First-principles data

crystal & case & functional & remark & result \\
\hline
the gas-phase reaction CH3CH2OH → C2H4 + H2O & - & r2SCAN-D4//PBE0-D3(BJ) & the same calculation in ωB97M-V missed its lab check on main-group barriers & activation enthalpy at 298 K (one step) 252.1 kJ/mol \\
gas-phase reaction Ir(iPr-amd)(chd) + NH3 → Ir(NH2)(chd) + HiPr-amd & chd: 1,3-cyclohexadiene, iPr-amd: N,N'-diisopropylacetamidinato & r2SCAN-D4//ωB97M-V & not checked against measurements; the saddle lies below the separated products; the barrier from the reactants' complex may be much higher & activation enthalpy at 298 K (one step, from separated reactants) 26.2 kJ/mol \\
the gas-phase reaction CH3C(CH3)C(CH3)CH3 → dmbd + H2 & dmbd: 2,3-dimethylbutadiene & r2SCAN-D4//PBE0-D3(BJ) & the same calculation in ωB97M-V missed its lab check on main-group barriers & activation enthalpy at 298 K (one step) 231.7 kJ/mol \\
the gas-phase reaction BCl2(OtBu) → BCl2(OH) + Me2C=CH2 & - & ωB97M(2)//PBE0-D3(BJ) & not checked against measurements & activation enthalpy at 298 K (one step) 199.2 kJ/mol \\
the gas-phase reaction GaMe2(NMe2) → GaHMe2 + MeN=CH2 & - & CCSD(T)//PBE0-D3(BJ) & not checked against measurements & activation enthalpy at 298 K (one step) 165.6 kJ/mol \\
gas-phase reaction SiH3(NEtMe) → SiH3(NHMe) + C2H4 & - & ωB97M(2)//PBE0-D3(BJ) & not checked against measurements & activation enthalpy at 298 K (one step) 287.6 kJ/mol \\
gas-phase reaction Al(CH3CH(CH2)CH3)2(CH3) → Al(CH3CH(CH2)CH3)(CH3)2 + CH3CHCH2 & - & rev-vdW-DF2//PBE0-D3(BJ) & the same calculation in ωB97M-V missed its lab check on main-group barriers & activation enthalpy at 298 K (one step) 127.9 kJ/mol \\
gas-phase reaction Hf(CH3O)(MeCp)2(CH3) + SiH(NH2)3 → HfH(CH3O)(MeCp)2 + Si(CH3)(NH2)3 & second reactant: a molecular model of a hydride on nitride; surface modeled: silicon nitride & r2SCAN-D4//ωB97X-D3(BJ) & not checked against measurements & activation enthalpy at 298 K (from separated reactants, singlet path) 82.7 kJ/mol \\
the gas-phase reaction TaH5 + H2O → TaH4(OH) + H2 & - & ωB97M(2)//PBE0-D3(BJ) & not checked against measurements; the reactants first form a complex; the barrier from the reactants' complex may be much higher & activation enthalpy at 298 K (one step, from separated reactants) -48.3 kJ/mol \\
gas-phase insertion Pt(CH3)2(cod) + SiCl2 → Pt(SiCl2CH3)(CH3)(cod) & cod: 1,5-cyclooctadiene & r2SCAN-D4//ωB97X-D3(BJ) & the same calculation in ωB97M-V missed its lab check on activation energies & activation enthalpy at 298 K (from separated reactants, singlet path) -69.4 kJ/mol \\
the gas-phase reaction Sr(OiPr)2 → SrH(OiPr) + Me2CO & - & ωB97M(2)//ωB97M-V & not checked against measurements; the saddle lies below the separated products & activation enthalpy at 298 K (one step) 125.8 kJ/mol \\
protolytic elimination of HI from SiH2I2 + HCOOH to form SiH2IOCHO in the gas phase & - & ωB97M-V//ωB97X-D3(BJ) & this method missed its lab check on activation energies & activation enthalpy at 298 K (from separated reactants, singlet path) 61.4 kJ/mol \\
the gas-phase oxidative addition IrCl(CO)2 + HCl → IrHCl2(CO)2 & - & PBE0-D3(BJ)//ωB97X-D3(BJ) & the same calculation in ωB97M-V missed its lab check on activation energies & activation enthalpy at 298 K (from separated reactants, singlet path) -32.8 kJ/mol \\
conversion of Ir(acac)(CO) to Ir(C2H5)(acac)I(CO) by vapor-phase oxidative addition of CH3CH2I & acac: acetylacetonate & PBE0-D3(BJ)//ωB97X-D3(BJ) & the same calculation in ωB97M-V missed its lab check on activation energies; backside and radical paths weren't searched & activation enthalpy at 298 K (from separated reactants, singlet path) -63.9 kJ/mol \\
gas-phase oxidative addition Ru(chd)(CO)2 + NH3 → RuH(NH2)(chd)(CO)2 & chd: 1,3-cyclohexadiene & r2SCAN-D4//ωB97X-D3(BJ) & the same calculation in ωB97M-V missed its lab check on activation energies; part of the path wasn't followed, so the barrier may be higher & activation enthalpy at 298 K (from separated reactants, singlet path) 88.2 kJ/mol \\
gas-phase protolytic ligand exchange between NbF5 and (CH3)2NNH2 forming Nb(CH3N(CH3)NH)F4 and HF & - & ωB97M-V//ωB97X-D3(BJ) & this method missed its lab check on activation energies; the saddle lies below the separated products & activation enthalpy at 298 K (from separated reactants, singlet path) -2.5 kJ/mol \\
the gas-phase protolysis Pt(CH3)2(cod) + HI → Pt(CH3)(cod)I + CH4 & cod: 1,5-cyclooctadiene & r2SCAN-D4//ωB97X-D3(BJ) & the same calculation in ωB97M-V missed its lab check on activation energies & activation enthalpy at 298 K (from separated reactants, singlet path) 7.7 kJ/mol \\
gas-phase protolysis MoOF4 + HN(CH3)2 → MoO(N(CH3)2)F3 + HF & - & ωB97M-V//ωB97X-D3(BJ) & this method missed its lab check on activation energies & activation enthalpy at 298 K (from separated reactants, singlet path) 21.2 kJ/mol \\
gas-phase ligand exchange Si(CH3)3(N(CH3)2) + SiH3N(CH3)2 → Si(CH3)2(N(CH3)2)2 + SiH3CH3 & - & PW6B95-D3(BJ)//ωB97X-D3(BJ) & not checked against measurements & activation enthalpy at 298 K (from separated reactants, singlet path) 194.1 kJ/mol \\
exchange reaction TiF4(g) + SiH2Cl2(g) → TiClF3(g) + SiH2ClF(g) & - & ωB97M-V//ωB97X-D3(BJ) & not checked against measurements & activation enthalpy at 298 K (from separated reactants, singlet path) 60.3 kJ/mol \\
the gas-phase oxidative addition Rh(C2H4)Cp + CH3CH2I → Rh(C2H4)(C2H5)CpI & - & ωB97M-V//ωB97X-D3(BJ) & this method missed its lab check on activation energies; backside and radical paths weren't searched & activation enthalpy at 298 K (from separated reactants, singlet path) 14.0 kJ/mol \\
gas-phase reaction RuCp(allyl)(CO) + H2 → Ru(allyl)H(CO) + CpH & - & ωB97M-V//PBE0-D3(BJ) & not checked against measurements; the saddle lies below the separated products; oxidative addition wasn't searched & activation enthalpy at 298 K (one step, from separated reactants) 206.0 kJ/mol; Gibbs energy of activation at 298 K and 1 bar (one step, from separated reactants) 238 kJ/mol; Gibbs energy of activation at 500 K and 1 bar (one step, from separated reactants) 260 kJ/mol; Gibbs energy of activation at 700 K and 1 bar (one step, from separated reactants) 283 kJ/mol \\
gas-phase reaction GeCl3(NHtBu) → GeCl3(NH2) + Me2C=CH2 & - & CCSD(T)//PBE0-D3(BJ) & not checked against measurements & activation enthalpy at 298 K (one step) 273.0 kJ/mol \\
the gas-phase reaction La(OiPr)3 → La(OH)(OiPr)2 + propene & - & PBE0-D3(BJ) & not checked against measurements & activation enthalpy at 298 K (one step) 268.4 kJ/mol; activation entropy at 298 K and 1 bar (one step) -3 J/(mol K) \\